Simulation summary

Calculations on the elementary step cyclo[C(CH2CH3)CH2CH2CH2CH]* → cyclo[C(CH2CH3)CH2CH2CHCH]* + H* on the Ni(111) surface with harmonic transition-state theory on optB88-vdW//rev-vdW-DF2 (remark: the same calculation in rev-vdW-DF2 missed its lab check on barriers) yield a 200 °C forward rate constant, log10(k/s⁻¹) of 9.9, a 300 °C forward rate constant, log10(k/s⁻¹) of 10.5, a 400 °C forward rate constant, log10(k/s⁻¹) of 10.9, a common logarithm of the rate constant of the back reaction in s⁻¹ per site, at 300 °C and unit coverages of 7.3 and a reactive sticking coefficient at 300 °C (log10) of 0.0. Calculations on a complex of interstitial H and a C vacancy in zinc-blende silicon carbide (3C polytype, charge 0, spin 1/2, about C2v symmetry, nucleus: Si with 4 C at 1.89 Å, 3.01 Å from the atom with the most spin, mean of 2 alike) with PBEsol on HSE06 geometries (remark: another electronic state than HSE06's; the isotropic part lacks core polarization) yield a ²⁹Si isotropic hyperfine coupling constant of -0.59 MHz and a silicon-29 dipolar hyperfine coupling constant (A∥ − A_iso)/2 of -0.61 MHz. With PBE0-D3(BJ)//ωB97X-D3(BJ), we obtain for the ZrCl(OH)2⁻ + Cl dissociation channel of electron attachment to an isolated ZrCl2(OH)2 molecule (remark: not checked against measurements) a thermochemical threshold at 0 K of 4.48 eV. Calculations on InAs (F-43m) with Tl on 3.12% of the In sites (5.6×10²⁰ cm⁻³) (periodic array of neutral dopants, at the undoped r2SCAN+rVV10 lattice, no spin-orbit coupling) with TASK on r2SCAN geometries (remark: not checked against measurements) yield an electron–dopant scattering potential (rms matrix element × cell volume) for states 0.90 Å⁻¹ apart and 1.27 eV from the band edge of 110 eV Å³.